Simulation summary

[DFT-r2SCAN] cubic Cs₂NaInH₆ (Fm-3m), substitutional Ba on the Cs site (BaCs), site fraction 1/8: lattice constant a = 8.836 Å, mean distance from the doped site to its 12 nearest neighbours = 2.947 Å, change in volume per atom = -0.633 %
[DFT-r2SCAN] tetragonal HfNb₂Al₂ (P4/mbm): lattice constant a = 7.196 Å, lattice constant c = 3.445 Å
[DFT-HSE06] Y4N2STe2 (C2/m): lattice constant a = 13.85 Å, lattice constant b = 4.009 Å, lattice constant c = 10.39 Å, density = 5.138 g/cm³, mean distance to the nearest neighbour = 2.431 Å, β of the conventional cell = 131.3 °
[DFT-r2SCAN] monoclinic Mg₂Cd₃STe₄ (Cm): lattice constant a = 14.95 Å, lattice constant b = 4.505 Å, lattice constant c = 11.04 Å
[DFT-r2SCAN] tetragonal Pd₅AuAs (P4/mmm), substitutional Pt on the Pd site (PtPd) (11-fold site), site fraction 1/20: lattice constant a = 3.994 Å, lattice constant c = 7.011 Å, mean distance from the doped site to its 2 nearest neighbours = 2.476 Å, change in volume per atom = 0.087 %
[DFT-HSE06] Sr-åkermanite (Sr₂MgSi₂O₇) (P-42₁m), substitutional Au on the Mg site (AuMg), site fraction 1/4: lattice constant a = 8.107 Å, lattice constant c = 5.159 Å, mean distance from the doped site to its 4 nearest neighbours = 2.143 Å, change in volume per atom = 1.870 %
[DFT-PBEsol] tetragonal MgMnAu₂ (P4/mmm), substitutional Zn on the Mg site (ZnMg), site fraction 1/8: lattice constant a = 3.194 Å, lattice constant c = 6.412 Å, mean distance from the doped site to its 8 nearest neighbours = 2.781 Å, change in volume per atom = -0.858 %
[DFT-r2SCAN] cubic Cs₂RbGaF₆ (Fm-3m): lattice constant a = 9.155 Å; vs observed: a = 9.129 Å (cubic Fm-3m)
[DFT-r2SCAN] rhombohedral Sc₄Ru₂PdGa (R-3m), substitutional Ag on the Ru site (AgRu), site fraction 1/8: lattice constant a = 4.608 Å, lattice constant c = 22.70 Å, mean distance from the doped site to its 8 nearest neighbours = 2.892 Å, change in volume per atom = 1.438 %
[r2SCAN+rVV10] monoclinic CaPb₂Br₆ (C2/m): lattice constant a = 17.48 Å, lattice constant b = 4.350 Å, lattice constant c = 7.878 Å, density = 5.179 g/cm³, mean distance to the nearest neighbour = 2.921 Å, β of the conventional cell = 90.06 °
[DFT-r2SCAN] rhombohedral BaAuGa₂ (R-3m): lattice constant a = 4.405 Å, lattice constant c = 18.24 Å, density = 7.699 g/cm³, mean distance to the nearest neighbour = 2.844 Å, shortest distance between two atoms = 2.651 Å
[DFT-r2SCAN] α-Zn₃P₂ (P4₂/nmc), substitutional Sb on the Zn site (SbZn) (site 3 of 3), site fraction 1/24: lattice constant a = 8.073 Å, lattice constant c = 11.51 Å, mean distance from the doped site to its 3 nearest neighbours = 2.662 Å, change in volume per atom = 2.575 %
[DFT-r2SCAN] tetragonal In₄AlP₄As (I-4m2), substitutional Zn on the In site (ZnIn) (next to 4 P), 12.5% Zn doping: lattice constant a = 4.083 Å, lattice constant c = 29.36 Å, mean distance from the doped site to its 4 nearest neighbours = 2.393 Å, change in volume per atom = -2.527 %
[DFT-r2SCAN] orthorhombic Y₂SSe₂ (Cmcm), substitutional Sb on the S site (SbS), site fraction 1/6: lattice constant a = 3.965 Å, lattice constant b = 13.19 Å, lattice constant c = 9.683 Å, mean distance from the doped site to its 4 nearest neighbours = 2.927 Å, change in volume per atom = 2.363 %
[DFT-r2SCAN] tetragonal Rh₂CuAl (P4/mmm), substitutional Hg on the Al site (HgAl), site fraction 1/8: lattice constant a = 4.202 Å, lattice constant c = 2.985 Å, mean distance from the doped site to its 8 nearest neighbours = 2.679 Å, change in volume per atom = 1.970 %
[DFT-r2SCAN] monoclinic ZrSn₃S₄Se₄ (Cm), substitutional In on the Sn site (InSn) (next to 2 S and 4 Se), site fraction 1/6: lattice constant a = 13.11 Å, lattice constant b = 7.408 Å, lattice constant c = 7.701 Å, mean distance from the doped site to its 6 nearest neighbours = 2.723 Å, change in volume per atom = 0.131 %